Crystal  Space group  System  Theory  Remark  Result  measured
Au3Hf2Mg  P4/mmm  under an applied pressure of 2.5 GPa  r2SCAN  -  cell parameter a 3.145 angstrom; length of lattice vector c 11.09 angstrom; mass density 14.72 g/cm^3; average distance from each atom to its closest neighbor 2.874 angstrom; d_min(Au–first shell) 2.829 angstrom; maximum distance from Au to its first-shell neighbors 3.145 angstrom  -
In4Rb  I4/mmm  -  r2SCAN+SOC  -  density of states N(E) averaged over approximately EF ± 0.2 eV 0.304 states/eV per atom  -
MgSc2HfO6  R3  -  LDA  -  mean atomic volume 11.2 A^3/atom  -
germanium carbide (GeC)  R-3m  (10-10)-plane biaxial strain: +3%  PBEsol on HSE06 bands with spin–orbit coupling  doubtful  isotropically averaged hole mobility (T = 300 K) 733.7 cm²/(V s); mean in-plane hole mobility at 300 K (plane of strain) 310.8 cm²/(V s); component of the hole mobility tensor normal to the strained plane at 300 K 1580 cm²/(V s)  -
AgPt5Ta2  P4/mmm  -  HSE06  -  mean atomic volume 15.6 A^3/atom  -
aluminium sulphide (Al2S3)  P3m1  -  HLE17  -  theoretical Eg^dir 3.298 eV  Al2S3 (α, P61): band gap = 4.1 eV (300 K)
Ag3Zn  Pmmm  -  LAK  -  density of states N(E) averaged over approximately EF ± 0.2 eV 0.261 states/eV per atom; Fermi velocity averaged over the Fermi surface 11.42 10⁵ m/s  -
Cl4PoTe3  Cm  -  optPBE-vdW  -  me* 0.22 m_0  -
Ni2SiZr2  Immm  -  r2SCAN+rVV10  doubtful: it includes the strain energy of another functional's geometry  formation energy from the elements -0.70 eV per atom  -
InRbS4Y2  P-6m2  (11-20)-plane biaxial strain: +1%  r2SCAN  without LO-TO splitting  highest-frequency Γ mode without LO–TO splitting 309 cm⁻¹  -
H2IKS  Pmma  -  PBEsol  -  incompressibility 10 GPa  -
Ba2CuZn  R3m  -  LDA  -  density of states N(E) averaged over approximately EF ± 0.2 eV 0.844 states/eV per atom; Fermi velocity averaged over the Fermi surface 3.918 10⁵ m/s  -